PBE+D3(BJ) predicts that InGa$_2$AlO$_6$ (R3, rhombohedral) has a mean electron mass of 0.26 electron masses.
LDA gives MgCdS2 (R-3m) (+1.5% biaxial strain in the (0001) plane) a mean electron mass of 0.26 electron masses.
LDA predicts that Ga$_3$B$_2$N$_5$ (I$\bar{4}$m2, tetragonal) has a mean electron mass of 0.39 electron masses.
r²SCAN predicts that Ga$_6$P$_3$As$_2$Sb (Cm, monoclinic) has a mean electron mass of 0.12 electron masses.